DFT results

| formula | system | method | remark | result |
|---|---|---|---|---|
| CO overlayer on Ir(100) | 1.19 nm² cell | r2SCAN+rVV10//rev-vdW-DF2 | - | E$_{ads}$ per adsorbate at 0.8 nm⁻² (average, negative = bound) -2.48 eV; E$_{ads}$ per adsorbate at 3.4 nm⁻² (average, negative = bound) -2.53 eV; E$_{ads}$ per adsorbate at 6.7 nm⁻² (average, negative = bound) -2.56 eV; E$_{ads}$ per adsorbate at 8.4 nm⁻² (average, negative = bound) -2.46 eV; E$_{ads}$ per adsorbate at 10.1 nm⁻² (average, negative = bound) -2.40 eV; E$_{ads}$ per adsorbate at 11.8 nm⁻² (average, negative = bound) -2.27 eV |
| adlayer of chd on Al/Ru-terminated RuAl(110) | 1.01 nm² cell, chd: 1,3-cyclohexadiene | rev-vdW-DF2 | not checked against measurements | E$_{ads}$ per adsorbate at 1.0 nm⁻² (average, negative = bound) -2.12 eV; E$_{ads}$ per adsorbate at 2.0 nm⁻² (average, negative = bound) -2.17 eV; E$_{ads}$ per adsorbate at 3.0 nm⁻² (average, negative = bound) -1.76 eV; E$_{ads}$ per adsorbate at 3.9 nm⁻² (average, negative = bound) -1.33 eV |
| Ti$_5$Si$_3$(0001) slab with Si/Ti termination and a NO adsorbate layer | 1.44 nm² cell | RPBE//rev-vdW-DF2 | not checked against measurements; the surface itself rearranges; at best metastable in rev-vdW-DF2; the program warned about an electronic state | E$_{ads}$ per adsorbate at 8.3 nm⁻² (average, negative = bound) -1.94 eV |
| CH$_3$ adsorbates on θ-CuAl$_2$(101) with Al/Cu termination | 1.41 nm² cell | rev-vdW-DF2 | not checked against measurements | E$_{ads}$ per adsorbate at 0.7 nm⁻² (average, negative = bound) -2.19 eV; E$_{ads}$ per adsorbate at 2.8 nm⁻² (average, negative = bound) -2.18 eV; E$_{ads}$ per adsorbate at 4.3 nm⁻² (average, negative = bound) -2.16 eV; E$_{ads}$ per adsorbate at 5.7 nm⁻² (average, negative = bound) -2.08 eV; E$_{ads}$ per adsorbate at 7.1 nm⁻² (average, negative = bound) -2.02 eV |